{"compound": "tetragonal Ag2BaSe4Si", "space_group": "I-42m", "system": "free holes", "method": "r²SCAN + spin-orbit coupling", "remark": "The undoped crystal's own electrons and holes change the coefficient by 10 μV/K or more up to 10¹⁸ per cm³ at 900 K, and the second set's often at heavier doping and lower temperature too. Those values hang on the gap, and on giving electrons and holes the same relaxation time. r2SCAN usually makes a gap too narrow. HSE06 gives these bands a gap of 1.21 eV", "Seebeck coefficient at 300 K and a carrier concentration of 1e+18 cm⁻³ [uV/K]": 389, "Seebeck coefficient at 300 K and a carrier concentration of 1e+19 cm⁻³ [uV/K]": 199, "Seebeck coefficient at 300 K and a carrier concentration of 1e+20 cm⁻³ [uV/K]": 62}
{"compound": "Ca3Ga2N4", "space_group": "C2/c", "system": "holes", "method": "HSE06 + spin-orbit coupling", "Seebeck coefficient at 300 K and a carrier concentration of 1e+18 cm⁻³ [uV/K]": 475, "Seebeck coefficient at 300 K and a carrier concentration of 1e+19 cm⁻³ [uV/K]": 281, "Seebeck coefficient at 300 K and a carrier concentration of 1e+20 cm⁻³ [uV/K]": 116, "Seebeck coefficient at 300 K and a carrier concentration of 1e+21 cm⁻³ [uV/K]": 48}
{"compound": "cubic boron arsenide", "space_group": "F-43m", "system": "n-type conduction", "method": "HSE06 + spin-orbit coupling", "Seebeck coefficient at 300 K and a carrier concentration of 1e+18 cm⁻³ [uV/K]": -513, "Seebeck coefficient at 300 K and a carrier concentration of 1e+19 cm⁻³ [uV/K]": -316, "Seebeck coefficient at 300 K and a carrier concentration of 1e+20 cm⁻³ [uV/K]": -138, "Seebeck coefficient at 300 K and a carrier concentration of 1e+21 cm⁻³ [uV/K]": -37}
{"compound": "orthorhombic AsBiCa2O6", "space_group": "Cmc21", "system": "free holes", "method": "HSE06 + spin-orbit coupling", "remark": "The holes are so heavy that they may hop rather than move in bands, which the calculation assumes", "Seebeck coefficient at 300 K and a carrier concentration of 1e+18 cm⁻³ [uV/K]": 738, "Seebeck coefficient at 300 K and a carrier concentration of 1e+19 cm⁻³ [uV/K]": 540, "Seebeck coefficient at 300 K and a carrier concentration of 1e+20 cm⁻³ [uV/K]": 342, "Seebeck coefficient at 300 K and a carrier concentration of 1e+21 cm⁻³ [uV/K]": 154}